Computed values

## non-passivated silicon(111)-(2×2) bearing adatoms and rest atoms, etch step NF3(g) → F (on 1 Si) + NF2 (on 1 Si) (NF3 breaking its N-F bond), 1.54 nm² slab cell
HSE06-D3(BJ)//r²SCAN+rVV10 results
remark: not checked against measurements
forward activation barrier starting from the adsorbed reactant: 0.53 eV
ΔETS (relative to the separated reactants): 0.37 eV
activation energy of the reverse reaction: 5.33 eV
max_(i<j) (Ej − Ei) along the reaction path: 0.53 eV

## short-circuited Ir(111)/Hf0.5Zr0.5O2(111)/Ir(111) capacitor with the film in the ferroelectric Pca2_1 phase, 6 cation planes thick, ordered alloy, fcc Ir strained to fit the film, abrupt single-domain model, polarization counted from cubic fluorite, with 1/2 O removed and 1/2 N added for each outermost cation at its top interface, polarized toward the top interface
r²SCAN+rVV10 results
remark: not checked against measurements
zero-field Pz of the mid-film structure (cubic fluorite reference): 28.9 μC/cm2
dielectric displacement at the film centre: 27.8 μC/cm2
perpendicular strain ε⊥ at the centre of the film, measured from bulk with the same in-plane lattice: 0.0 %
mean out-of-plane polar cation–anion off-centring in the bulk material: 0.17 Å

## P-doped Si3Ge (P-4m2, 0.521% of Si sites substituted, 1.9×10²⁰ cm⁻³), ordered alloy, neutral dopants repeated periodically, site with 4 Si neighbors, r2SCAN lattice constants of the undoped host, site symmetry -42m, SOC neglected
r2SCAN results
remark: the same calculation in HSE06 missed its lab check; another form is close in energy, and other methods may prefer it
calculated ΔEg (undoped host, same electron density, jellium background): 0.001 eV

## Hf0.5Zr0.5O2/SiO2 on Si(001), O atom (bonded to 1 Si at 1.65 Å, 1 Hf at 2.12 Å and 1 Zr at 2.43 Å; 4.7 Å from the defect's centre; 0.8 Å into the amorphous SiO2 from the SiO2/Hf0.5Zr0.5O2 interface nearest the channel's lower face) at interstitial H (charge +1; 1.2 Å into the amorphous SiO2 from the SiO2/Hf0.5Zr0.5O2 interface nearest the channel's lower face) in a stack
PBEsol ΔSCF on HSE06 geometries results
remark: atoms' shifts narrowly missed their lab check; one small model of the interface; a final state kept from drawing electrons into an empty level
O 1s core-level shift relative to the mean binding energy inside the defect-free amorphous SiO2 on the channel's upper face: -0.42 eV
initial-state (ground-state) contribution to the O 1s CLS vs. the mean line in defect-free amorphous SiO2 on the upper face of the channel: 0.25 eV
final-state ΔEB of O 1s relative to the mean line in amorphous SiO2 on the channel's upper surface without the defect: -0.67 eV

## amorphous In-Ga-Zn oxide (In:Ga:Zn = 2:3:1), O atom (bonded to 2 In and 2 Ga at 1.88 to 2.26 Å), defect-free, quenched sample 3
LAK on r²SCAN geometries results
remark: such values missed their lab check; a learned potential made the glass
nuclear quadrupole coupling constant C_Q of ¹⁷O: 2.96 MHz

## Ga7AlAs8 in F-43m, Ru on Ga's site, an ordered alloy, on the 4a site with 4 As neighbours at a mean 2.46 Å, in the growth that favours it most, with chemical potentials relative to the elements of -0.6 eV for Ru and -0.53 eV for Ga
r²SCAN with HSE06 band edges results
remark: not checked against measurements
formation energy (charge +1, Fermi level at VBM): 1.59 eV
formation energy (charge 0, Fermi level at VBM): 2.32 eV
formation energy (charge -1, Fermi level at VBM): 3.65 eV
formation energy (EF = Eg/2): 2.32 eV

## dissociation of SiH3Cl* into SiH2Cl* and H* on the Si-terminated (112) surface of tetragonal WSi2 precovered with 9.6 Si/nm², slab cell with a surface area of 1.24 nm²
optB88-vdW//rev-vdW-DF2 results
remark: the same calculation in rev-vdW-DF2 missed its lab check on clean surfaces' barriers; the surface itself rearranges; the clean surface's value is doubtful
ETS(covered) − ETS(clean), both relative to the gas phase: 0.03 eV

## the gas-phase protolysis NbCp(CO)4 + N2H4 → Nb(NH2NH)(CO)4 + CpH
r²SCAN-D4//ωB97X-D3(BJ) results
remark: the same calculation in ωB97M-V missed its lab check on transition metals' reaction enthalpies
ΔrH(298 K): 121.5 kJ mol⁻¹

## TiO2 in P42/mnm, rutile-type structure, in shear on (110) along [001], other stresses relaxed
r2SCAN results
remark: past the first instability in r2SCAN
min. phonon freq. (3.5% shear strain, small-supercell q-points, excl. Γ acoustic modes, imaginary if < 0): -1.76 THz
min. phonon freq. (7% shear strain, small-supercell q-points, excl. Γ acoustic modes, imaginary if < 0): -4.32 THz
min. phonon freq. (14% shear strain, small-supercell q-points, excl. Γ acoustic modes, imaginary if < 0): -7.81 THz
min. phonon freq. (21% shear strain, small-supercell q-points, excl. Γ acoustic modes, imaginary if < 0): -10.70 THz

## CH3CH2I* dissociation to C2H5* + I* on I/Mo(110) with an initial coverage of 5.3 I atoms/nm², slab cell with a surface area of 1.12 nm²
rev-vdW-DF2 results
remark: this method missed its lab check on clean surfaces' barriers; the layer rearranges into a higher form than its reference, and a lower one may exist
reverse activation barrier from the separately adsorbed products: 1.61 eV

## gas-phase oxidative addition Rh(C2H4)Cp + GeH4 → RhH(C2H4)(GeH3)Cp
ωB97M-V//ωB97X-D3(BJ) results
remark: this method missed its lab check on transition metals' reaction enthalpies
ΔrH(298 K): -161.3 kJ mol⁻¹
ΔG_rxn (100 °C, 1 bar): -106.2 kJ mol⁻¹
ΔG_rxn (200 °C, 1 bar): -91.2 kJ mol⁻¹
ΔG_rxn (300 °C, 1 bar): -76.3 kJ mol⁻¹
ΔG_rxn (400 °C, 1 bar): -61.5 kJ mol⁻¹

## bixbyite In2O3 in Ia-3, Se on O's site, net spin 0 μB at charge +6 and 1 μB at charge +5
DD-r²SCAN results
remark: it has rearranged away from the named sites; one charge is never the lowest (negative U); an unsure charge correction; one vibration describes it poorly; the host also self-traps holes; such barriers missed their lab check, and real ones can be far lower
classical barrier for hole capture at charge state +5 (configuration-coordinate diagram): 0.56 eV

## monoclinic HfO2 in P21/c, W on Hf's site next to Y on Hf's site, charge -1, spin 1, about C1 symmetry, nucleus: O with 1 W at 1.99 Å, 1 Hf at 2.03 Å and 1 Y at 2.29 Å, 1.99 Å from the atom with the most spin
r²SCAN on HSE06 geometries results
remark: in a test radical the isotropic part was over 25% off the all-electron value
isotropic hyperfine parameter a for ¹⁷O: -3.39 MHz
anisotropic ¹⁷O hyperfine coupling constant b (A∥ = a + 2b): -2.44 MHz

## uncovered amorphous Al2O3 surface, one impact of a neutral 25 eV H atom, θ = 0°, aim point 0.1 Å from the topmost Al, impact parameter 0.10 Å to an Al 0.5 Å below the top and 1.69 Å to an O at the top, T = 0 K
r²SCAN molecular dynamics results
remark: one trajectory, not a mean; a learned potential made the glass
final kinetic energy of the remaining atoms after 88 fs: 1.35 eV
potential-energy increase ΔEp in the final frame, at 88 fs: 1.70 eV
heat carried away to the surrounding material via damping during the entire 88 fs simulation: 0.06 eV

## HfO2:(Sr,Ta) in the polar Pca2₁ phase, on 3.12% and 6.25% of cation sites respectively, no applied stress, random alloy modelled by one Hf29Ta2SrO64 SQS, single-domain, axis convention: 1 the longest axis, 3 parallel to P on the fluorite-referenced branch
HSE06 results
remark: not checked against measurements
33 component of the piezoelectric strain tensor d: -1.6 pm/V
31 component of the piezoelectric strain tensor d: -4.8 pm/V
32 component of the piezoelectric strain tensor d: -1.4 pm/V
15 component of the piezoelectric strain tensor d: -3.4 pm/V
24 component of the piezoelectric strain tensor d: 6.2 pm/V
d33,f of a substrate-clamped film along the c axis: -3.30 pm/V

## Hf–O bond cleavage in Hf(OH)3-OHf(OH)3 (a cluster model of HfO2) by HF in aqueous solution, microsolvated with 1 extra explicit H₂O, c(etchant) = 1 mol L⁻¹, new group adds to the metal first
PBE0-D3(BJ)/SMD//B3LYP-D4 results
remark: this method missed its lab check; includes the metal's uptake of water; the metal may hold too few waters; forms with a further bridge, which can be much lower, were left out
free energy of the product complex with respect to the isolated reactants at 25 °C: -33.4 kJ mol⁻¹

## otherwise hydrogen-covered germanium (001)-(2×1) surface, reaction SiH3CH3(g) → SiH2CH3* + H* (dissociative adsorption; SiH2CH3 goes to the Ge atom and H to the Sn atom) at the two atoms of one dimer (bare Ge and bare Sn), in-plane supercell area 2.56 nm²
RPBE//r²SCAN+rVV10 results
remark: r2SCAN+rVV10 missed its lab check on barriers
surface reaction barrier from the adsorbed reactant, E_act: 0.88 eV
energy of the transition state above the separated reactants: 1.10 eV
activation energy of the reverse reaction: 1.62 eV
ΔE‡_overall, largest rise from any state to a subsequent one: 1.10 eV

## the aqueous cleavage of the Si-H bond of Si(SiH3)2(OH)-H (a cluster model of silicon) by acid hydrolysis with H3O⁺, 3 further explicit waters, etchant at 1 mol/L, direct path with no adduct
ωB97M-V/C-PCM//B3LYP-D4 results
remark: this method missed its lab check; probably too high, as the hydronium must stay beside the bond
ΔG‡ at 25 °C (maximum rise in G from the reactants or any prior minimum): 118.5 kJ mol⁻¹
common logarithm of the transition-state theory (TST) rate per bond per second in 1 molar etchant at 25 °C: -8.0

## gaseous SbH2Cl, name: chlorodihydridoantimony
G0W0@ωB97X-D3(BJ)//ωB97X-D3(BJ) results
BE of occupied level 1 (levels counted from the highest, degeneracies grouped): 10.0 eV

## Ta5N6 in No. 193, antimony substitutional on tantalum, most favorable crystallographically distinct site
PBEsol on r²SCAN geometries results
remark: not checked against measurements
solution energy of Sb relative to bulk Sb and bulk Ta: 5.73 eV

## reaction Al(CH3CH(CH2)CH3)3* → Al(CH3CH(CH2)CH3)2* + CH3CH(CH2)CH3* on Al/Sc-terminated Al3Sc(111) precovered with 15.3 Al per nm², slab cell with a surface area of 2.03 nm²
harmonic transition-state theory on r²SCAN+rVV10//rev-vdW-DF2 results
remark: the same calculation in rev-vdW-DF2 missed its lab check on clean surfaces' barriers; the surface itself rearranges; the layer rearranges into a higher form than its reference, and a lower one may exist; no saddle, as the path falls straight to the products; may be too fast, as any rise to the separated fragments isn't counted
log10 of the reactive sticking coefficient at 300 °C: 0.0

## insertion MoI4(g) + SiH2(g) → Mo(SiH2I)I3(g)
ωB97X-D3(BJ) results
remark: the bond is only partly broken in the product
molar reaction entropy ΔrS at T = 298 K and p = 1 bar: -143.1 J/(mol K)
change in zero-point energy on reaction: 15.2 kJ mol⁻¹

## ruthenium at the coincidence-lattice interface of molybdenum (110) with the nitrogen-terminated (0001) face of WC-type TaN, minimum-energy site, areal solute density 1/1.05 nm⁻², commensurate 15:14 surface cells, θ = 0.4°, ε(TaN) = 1.4%, -0.7%
r2SCAN results
remark: an idealized interface, with no sites tried inside the TaN
smallest Ru-Mo spacing around the Ru solute: 2.67 Å
smallest Ru-N spacing around the Ru solute: 3.67 Å
Bader charge of solute Ru: -0.84 e
Hirshfeld spin moment of the Ru solute: 0.00 μB
Voronoi cell volume of the Ru solute: 15.8 Å³

## amorphous In-Ga oxide (In:Ga = 2:1), Ga atom (bonded to 5 O; 3.97 Å from the defect) at interstitial H (charge +1; as a hydroxyl; nearest metals In at 2.3 Å, In at 2.5 Å, In at 2.8 Å, In at 2.8 Å and In at 2.8 Å)
r2SCAN results
remark: such values missed their lab check; a learned potential made the glass
⁷¹Ga quadrupolar coupling constant C_Q: -15.8 MHz
η (EFG): 0.39